Simulation summary

- CaB2Se4 [Cccm], with the lattice vectors of CaB2S4: HISS+SOC calculated smallest direct gap 2.352 eV
- SrCaO4 [C2]: r2SCAN-L electron effective mass 1.32 m_e
- argentous fluoride [P6_3/mmc], -1.2% isotropic strain within the (0001) plane: HSE06 (remark: doubtful: it relaxed to a cell whose proportions differ from the given one's by over 8%) lowest optical phonon at the zone centre (negative if imaginary) 59.85 cm⁻¹
- YPt3P [P4mm], -1% isotropic strain within the (001) plane: PET-MAD-S 1.6 (machine-learned potential) (remark: without LO-TO splitting) highest zone-center phonon 432 cm-1
- Cs2BiOF5 [I4mm]: r2SCAN electron effective mass 1.28 m_e
- GaAlN2 [I-42d]: MN15 calculated smallest direct gap 5.970 eV
- Lu5C [R-3m]: HSE06 density of states within about 0.2 eV of the Fermi level 0.904 states/eV per atom
- Li3AgI4 [I-42m]: PBEsol formation energy -1.12 eV/atom